## single Nb atom on free-standing monolayer 1H-TaS2 with one S of the top layer substituted by O
RPBE on rev-vdW-DF2 geometries results
remark: not checked against measurements
penetration barrier from above, relative to the landing site: 3.06 eV
Ea for penetration of the sheet from below, from the landing site: 2.81 eV

## free-standing h-BN monolayer with one B vacancy and one Mo adatom, at 4% biaxial tensile strain
r2SCAN+rVV10 results
remark: not checked against measurements; leaving the opening costs more
through-plane migration barrier across the sheet from the landing site: 1.08 eV

## single Cu atom on freestanding 1H-MoTe2 monolayer with one Te vacancy in the top Te layer
rev-vdW-DF2 on r2SCAN+rVV10 geometries results
remark: not checked against measurements; the highest hop lies on one face, not in the crossing
penetration barrier from above, relative to the landing site: 2.15 eV
Ea for penetration of the sheet from below, from the landing site: 0.29 eV

## lone Re atom on a substrate-free pristine 1T-TiS2 single layer
HSE06+rVV10 on r2SCAN+rVV10 geometries results
remark: not checked against measurements; a trap on the path costs more to leave
through-plane migration barrier across the sheet from the landing site: 0.61 eV

## single Cr atom on free-standing graphene with a divacancy whose rim is decorated with one H on each of its 4 atoms
rev-vdW-DF2 on r2SCAN+rVV10 geometries results
remark: not checked against measurements; assumes that the spin changes freely
through-plane migration barrier across the sheet from the landing site: 0.23 eV

## one Pb atom on free-standing monolayer 1H-WSe2 with one Se vacancy in the upper face
r2SCAN+rVV10 results
remark: not checked against measurements
penetration barrier from above, relative to the landing site: 7.19 eV
Ea for penetration of the sheet from below, from the landing site: 5.09 eV

## single Ru atom on free-standing monolayer 1H-MoS2 with one S of the top layer substituted by O
HSE06+rVV10 on r2SCAN+rVV10 geometries results
remark: not checked against measurements; assumes that the spin changes freely
penetration barrier from above, relative to the landing site: 2.53 eV
Ea for penetration of the sheet from below, from the landing site: 2.83 eV

## single Zn adatom on suspended graphene containing a divacancy with its 4 edge atoms alternately replaced by N and O
HSE06+rVV10 on r2SCAN+rVV10 geometries results
remark: not checked against measurements; a trap on the path costs more to leave; leaving the opening costs more
through-plane migration barrier across the sheet from the landing site: 0.00 eV

## one cesium atom on an unsupported 1H-MoSe2 monolayer with a pair of selenium vacancies stacked directly above one another in the two faces
rev-vdW-DF2 on r2SCAN+rVV10 geometries results
remark: not checked against measurements; assumes that the spin changes freely
through-plane migration barrier across the sheet from the landing site: 5.71 eV

## one gallium atom on an unsupported 1H-MoS2 monolayer with a pair of sulfur vacancies stacked directly above one another in the two faces
rev-vdW-DF2 on r2SCAN+rVV10 geometries results
remark: not checked against measurements
through-plane migration barrier across the sheet from the landing site: 3.13 eV

## one Mn adatom on unsupported graphene with one missing C atom, under 4% biaxial tension
r2SCAN+rVV10 results
remark: not checked against measurements; leaving the opening costs more
through-plane migration barrier across the sheet from the landing site: 1.39 eV

## single Hf atom on a freestanding h-BN sheet, one layer thick, with a divacancy
r2SCAN+rVV10 results
remark: not checked against measurements; leaving the opening costs more
through-plane migration barrier across the sheet from the landing site: 1.10 eV

## single Ga atom on free-standing ML 1T-PtS2 with a top-bottom S vacancy pair at the shortest possible separation
r2SCAN+rVV10 results
remark: not checked against measurements; the empty opening is metastable; a trap on the path costs more to leave; leaving the opening costs more
through-plane migration barrier across the sheet from the landing site: 0.77 eV

## one Zn atom on a free-standing trigonal-prismatic (1H) WS2 monolayer missing two adjacent S atoms from its upper face
rev-vdW-DF2 on r2SCAN+rVV10 geometries results
remark: not checked against measurements; assumes that the spin changes freely
penetration barrier from above, relative to the landing site: 3.83 eV
Ea for penetration of the sheet from below, from the landing site: 3.83 eV

## one Sb atom on free-standing graphene with a Stone-Wales defect
RPBE on r2SCAN+rVV10 geometries results
remark: not checked against measurements
through-plane migration barrier across the sheet from the landing site: 6.40 eV

## one Ti atom adsorbed on 4% biaxially tensile-strained free-standing pristine graphene
HSE06+rVV10 on r2SCAN+rVV10 geometries results
remark: not checked against measurements
through-plane migration barrier across the sheet from the landing site: 5.97 eV

## Sn adatom on suspended single-layer 1H-MoS2 with a single Nb_Mo substitution
r2SCAN+rVV10 results
remark: not checked against measurements
through-plane migration barrier across the sheet from the landing site: 6.74 eV

## one Ni atom on free-standing pristine monolayer 1H-MoTe2
r2SCAN+rVV10 results
remark: not checked against measurements
through-plane migration barrier across the sheet from the landing site: 0.33 eV

## one Rh atom on free-standing monolayer 1H-WS2 with a vacancy of one W and three of its S neighbours (cut from the upper face)
HSE06+rVV10 on r2SCAN+rVV10 geometries results
remark: not checked against measurements; leaving the opening costs more
penetration barrier from above, relative to the landing site: 0.76 eV
Ea for penetration of the sheet from below, from the landing site: 0.76 eV

## Ir adatom on suspended graphene with a V4 vacancy (a C atom plus its three nearest neighbours)
r2SCAN+rVV10 results
remark: not checked against measurements; the atom falls into the opening, which then holds it; leaving the opening costs more
through-plane migration barrier across the sheet from the landing site: 0.00 eV

## one Ag atom on free-standing monolayer h-BN with a four-atom hole (one N and its three neighbours) whose 6 rim atoms are replaced by O
rev-vdW-DF2 on r2SCAN+rVV10 geometries results
remark: not checked against measurements
through-plane migration barrier across the sheet from the landing site: 0.84 eV

## Bi adatom on pristine freestanding monolayer h-BN
rev-vdW-DF2 on r2SCAN+rVV10 geometries results
remark: not checked against measurements; assumes that the spin changes freely
through-plane migration barrier across the sheet from the landing site: 10.33 eV

## one Al adatom on unsupported monolayer graphene bearing a divacancy in the 555-777 configuration
HSE06+rVV10 on r2SCAN+rVV10 geometries results
remark: not checked against measurements
through-plane migration barrier across the sheet from the landing site: 4.29 eV

## Mo adatom on free-standing 1L 1H-WS2 with a WS6 nanopore (one W and all six S bonded to it absent)
rev-vdW-DF2 on r2SCAN+rVV10 geometries results
remark: not checked against measurements; the empty opening is metastable; assumes that the spin changes freely; leaving the opening costs more
through-plane migration barrier across the sheet from the landing site: 0.41 eV